Compound & Symmetry & Theory & Result \\
\hline
CsCrCl3 & C2/c & r²SCAN+U+rVV10 & spin polarisation of a current along its best direction 0.0 %; largest altermagnetic splitting 0.00 eV; mean altermagnetic splitting 0.000 eV; lead of the best altermagnetic order over the best other -0.2 meV per magnetic atom \\
Br1 C1 Cl1 O2 & P2$_{1}$, No. 4 & HSE06+D3 & energy of formation -0.82 eV/atom \\
Ba2 O4 V1 & I4/mmm, No. 139 & PBE+U & energy of formation -2.87 eV/atom \\
Br2 Mo1 O1 & Immm, No. 71 & r²SCAN+U+rVV10 & largest atomic moment 1.10 μB; magnetisation 0.00 T; size of the spin polarisation at Fermi level 0.0 %; lead of parallel spins over the best other order -11 meV per magnetic atom \\
orthorhombic perovskite ScCrO$_{3}$ & - & r²SCAN+rVV10 & density 4.89 g/cm³; cohesive energy 6.49 eV/atom \\
ordered In$_{0.5}$Al$_{0.5}$Sb & P$\bar{4}$m2, No. 115 & r²SCAN+rVV10 & energy of formation -0.21 eV/atom \\
ScPt3 & P63/mmc & DFT (PBE) & density 16.21 g/cm³; energy above competing phases 34 meV/atom; cohesive energy 6.19 eV/atom; states at Fermi level 0.79 per eV per atom \\
ZrNi4C2 & P42/mnm & DFT (r2SCAN) & volume 9.9 Å³/atom \\
Mn1 O6 Ti3 & P1, No. 1 & r²SCAN+U & density 4.51 g/cm³; energy above competing phases 12 meV/atom \\
Na3 O18 P6 Y1 & P312, No. 149 & DFT (r2SCAN) & calculated least direct gap 5.91 eV \\
Al1 Cu1 Gd2 & Fm$\bar{3}$m, No. 225 & DFT (PBE) & net moment 3.67 μB/atom \\
F4 N1 Rb2 Ta1 & P4mm, No. 99 & r²SCAN+rVV10 & density 4.74 g/cm³; energy above competing phases 103 meV/atom; cohesive energy 5.09 eV/atom \\
Re$_{2}$Se$_{3}$S & P$\bar{1}$ & DD-r²SCANH with spin-orbit coupling & calculated band gap 1.48 eV \\
LiBeBO3 & P1 & hybrid DFT (HSE06) & calculated band gap 8.34 eV \\
Eu1 Os3 Si3 & I4/mmm, No. 139 & DFT (r2SCAN) & energy of formation -0.54 eV/atom \\
Ag2TeI6 & Fdd2 & DFT (r2SCAN) & volume 39.8 Å³/atom \\